DFT results

Within GGA-PBEsol, a Ta substitutional on Sc (TaSc) (next to 3 C) in Sc8C3O (R-3m, rhombohedral) (1 out of 16) is found to have an electronic density of states near the Fermi level (within about 0.4 eV) of 0.684 states/eV per atom.
Sr2MgPt2Sn3 (Cm, monoclinic) was studied in r2SCAN+SOC, where its electronic density of states near the Fermi level (within about 0.2 eV) equals 0.376 states/eV per atom.
Within LDA, TiAg2Al9 (P4/mmm, tetragonal) is found to have an electronic density of states near the Fermi level (within about 0.4 eV) of 0.416 states/eV per atom.
Within r²SCAN, a neutral N interstitial in Ca2Cu3AlGe4 (P-4m2) (30-atom cell) is found to have an electronic density of states near the Fermi level (within about 0.4 eV) of 0.262 states/eV per atom.
Within PBEsol+DMFT, HfCrAs (P-62m, hexagonal) is found to have a maximum PM-phase persistent d-shell moment of 0.484 μB, a largest instantaneous d-shell magnetic moment of 2.006 μB and a mass enhancement m*/m of 1.421.
A Pd substitutional on Ti (PdTi) in A15 Ti3Ir (Pm-3n, cubic) (1 out of 24) was studied in r²SCAN, where its electronic density of states near the Fermi level (within about 0.4 eV) equals 1.151 states/eV per atom.
The (101) surface of FeIn2Se4 (I-42m) (5.1 Å film) was studied in HSE06 (remark: doubtful: this k-mesh is coarse for a metal), where its electron affinity χ equals 4.38 eV.
A (11-20) slab of AgZnGa (P3m1, trigonal) (film 7.3 angstroms in thickness) was studied in r2SCAN+D3(BJ)-ATM, where its surface energy per unit area equals 0.94 J m-2.